Computed values

AcAu4Zn6 intermetallic in P-6m2, (20-21)-oriented surface
functional: r2SCAN meta-GGA
surface formation energy: 0.96 J/m2

lanthanum tantalum silicide (LaTaSi3) in P63/mmc, (20-21)-oriented surface
functional: r2SCAN meta-GGA
surface formation energy: 1.56 J/m2

Cu1 Ga1 Ge1 Te4(100) surface in I-4
functional: r²SCAN+rVV10
surface formation energy: 0.48 J/m2

Fe3CoGa in R-3m, (0001) surface
functional: r2SCAN meta-GGA
surface formation energy: 2.33 J/m2

Cs8 Cu16 Se32 V7 Zr1(1-11) surface in P1
functional: r²SCAN+rVV10
surface formation energy: 0.22 J/m2

calcium nickel arsenide (CaNiAs) in I41md, (103)-oriented surface, NSP calculation
functional: r2SCAN meta-GGA
surface formation energy: 1.16 J/m2

D8m Mo5Si3(100) surface
functional: r2SCAN meta-GGA
surface formation energy: 2.55 J/m2

lithium copper indium telluride (LiCu7In8Te16) in I-4, (101)-oriented surface
functional: r2SCAN meta-GGA
remark: may be polar
surface formation energy: 0.42 J/m2

B2 RuSi(110) surface
functional: r²SCAN+rVV10
surface formation energy: 2.01 J/m2

As1 Ir1 Te1(100) surface in P213
functional: r²SCAN+rVV10
surface formation energy: 1.41 J/m2

Ag2SiS3 in P21/c, (100) surface
functional: r2SCAN meta-GGA
remark: perhaps lowered by a distortion
surface formation energy: 0.30 J/m2

YCu4Ga intermetallic in Cmmm, (131)-oriented surface
functional: r2SCAN meta-GGA
surface formation energy: 1.51 J/m2

MgZn3O4 in Cm, (010) surface
functional: r2SCAN meta-GGA
surface formation energy: 1.26 J/m2

silver cadmium gallium telluride (AgCdGaTe3) in C2221, (011)-oriented surface
functional: r2SCAN meta-GGA
surface formation energy: 0.28 J/m2

SrSi2 in Pnma, (100) surface
functional: r²SCAN+rVV10
surface formation energy: 0.74 J/m2

Ag1 Cu1 Sn1 Te4 Zn1(112) surface in I-4
functional: r²SCAN+rVV10
remark: may be polar
surface formation energy: 0.49 J/m2